{"compound": "delafossite PdCoO2", "space_group": "R-3m", "system": "+1% uniaxial deformation along [0001]", "method": "r²SCAN", "volume per atom [A^3/atom]": 10.3}
{"compound": "hexagonal Nb-Co-Ga compound Nb3Co2Ga3", "space_group": "P-62m", "method": "PBEsol+SOC", "electronic DOS in a window of about ±0.2 eV centered on the Fermi energy [states/eV per atom]": 0.663, "highest spin moment of any atom [Bohr magnetons]": 0.629, "maximum magnitude of the site-projected orbital moment [Bohr magnetons]": 0.029}
{"compound": "NaLiTa2S4", "space_group": "P-3m1", "system": "-0.5% biaxial strain in the (0001) plane", "method": "DD-PBE0", "calculated lowest direct band-gap energy E_dir [eV]": 1.966}
{"compound": "CoB", "space_group": "Pnma", "system": "+4.5% shear strain between [001] and [010]", "measured": "unstrained CoB (Pnma): band gap = 0 eV (a metal, no gap)", "method": "HSE06", "calculated band gap [eV]": 0.00}